Computed values

| crystal | symmetry | case | theory | remark | result |
|---|---|---|---|---|---|
| wurtz-stannite AgCd₂GaS₄ | - | v_Ga⁰ defect, μ_Ga at the Ga-rich limit | r²SCAN | - | ΔE_f without atomic relaxation 5.93 eV; change in total magnetization 1 μ_B |
| BaAl₂Te₄ | P4/nbm | F_Te defect | r2SCAN+rVV10 with HSE06 band edges | - | (0/+) donor level above the valence band 1.80 eV; (0/+) donor level below the conduction band 0.45 eV; (-/0) acceptor level above the valence band 2.12 eV; (-/0) acceptor level below the conduction band 0.14 eV |
| CaMgAsCl | R3̄m | - | r2SCAN+rVV10 | - | layer thickness between outermost atomic planes 9.78 Å; layer strain upon isolation from the bulk -0.8 %; interlayer spacing in the crystal 12.13 Å; closest interlayer contact distance 3.52 Å |
| BiInSe₂ (001) | C2/m | BiSe termination above In and, on the other side, Se termination above In | r2SCAN+rVV10 | - | surface energy averaged over both terminations 0.42 J m⁻²; azimuthally averaged mean surface stress (tensile > 0) 0.6 N/m |
| ZrNiAl-type ScRuSi (101̄0) | - | Sc termination above Si | r²SCAN | - | isotropic part of the surface stress tensor (positive for tension) 3.0 N/m |
| zinc-blende CdTe | F-43m | P on Te's site next to a vacancy of Te | r²SCAN | the host may rearrange around P_Te–v_Te(-1) | E_bind for (P_Te–v_Te)⁻ from P_Te⁻ + v_Te⁰ (> 0 is attractive) 0.17 eV |
| Ni₂HfGa (111) | Fm3̄m | a half layer of Ga termination above Ni | r²SCAN | - | surface relaxation Δz of the outer Ga atoms (relative to the slab center, outward positive) -0.22 Å |
| Hf₂MoO₆ (011̄) | P1̄ | O termination above O and Hf₂MoO₂, from the bulk band edges | HSE06 | - | EA 4.55 eV |
| RuSb (001) | Pnma | Sb termination above Ru | r²SCAN | - | surface energy 1.48 J m⁻² |
| MgZn₃O₄ | Pmn2₁ | v_Mg defect | r2SCAN with HSE06 band edges | further charges may be stable | free-to-bound emission linewidth at 300 K (electron capture in charge state -1) 0.45 eV |
| SrTaF₇ | P2₁/m | Ti_Ta defect | r2SCAN with HSE06 band edges | - | (0/+) donor level above the valence band 0.76 eV; (0/+) donor level below the conduction band 7.08 eV; (-/0) acceptor level above the valence band 2.15 eV; (-/0) acceptor level below the conduction band 5.70 eV; (2-/-) double acceptor level above the valence band 7.53 eV; (2-/-) double acceptor level below the conduction band 0.32 eV |
| TiGeSe₃ | P1̄ | - | r2SCAN+rVV10 | - | layer thickness between outermost atomic planes 3.47 Å; layer strain upon isolation from the bulk -0.2 %; interlayer spacing in the crystal 6.53 Å; closest interlayer contact distance 3.76 Å |
| Ba₅In₄Te₄S₇ | Imm2 | v_In⁰ defect, Wyck. 4d, frac. coords [0, 0.3, 0.63], In-rich regime | r2SCAN+rVV10 | - | defect formation enthalpy ΔH_f 3.29 eV |
| Ta₂N (101̄0) | P3̄1m | a half layer of Ta₂N termination above Ta₂N | r²SCAN | - | E_vac − E_F 3.42 eV |
| MgHgCd₂Se₄ | I4̄2m | v_Mg defect | DD-RSH-CAM | - | (2+/4+) transition level above the valence band 0.26 eV; (2+/4+) transition level below the conduction band 1.85 eV; (0/2+) transition level above the valence band 0.87 eV; (0/2+) transition level below the conduction band 1.24 eV; (2-/0) transition level above the valence band 1.30 eV; (2-/0) transition level below the conduction band 0.81 eV |
| Sr₂Bi₂O₇ | Imma | Li_Sr defect, Wyckoff site 4a, x = 0, y = 0, z = 0 | r2SCAN with HSE06 band edges | - | ZPL position for electron capture by a center of charge 0 0.96 eV; E_rel (e⁻ capture at q = 0) 0.71 eV; avg. phonon energy (e⁻ capture at q = 0) 47 meV; Huang–Rhys factor S (lower bound, electron capture, q = 0) 15.3; configuration-coordinate crossing-point barrier for electron capture by the 0 charge state 0.02 eV |